DFT results

MnFeTe2 (space group P-3m1), (10-10) surface, 10.8 Å film by DFT (PBE) => net magnetization 1.3 Bohr magnetons per atom